Computed values

crystal, system, functional, length of the breaking F–H bond [Å], Mayer bond order of the breaking F–H bond, bond-forming Rh···F distance [Å], Mayer bond order (MBO) of the Rh–F bond being formed, bond-forming Rh···H distance [Å], Mayer bond order (MBO) of the Rh–H bond being formed
transition state of the gas-phase oxidative addition Rh(Me-amd)(CO) + HF → RhH(Me-amd)F(CO), "singlet path; Me-amd: N,N'-dimethylacetamidinate", ωB97X-D3(BJ), 1.38, 0.32, 2.07, 0.40, 1.55, 0.70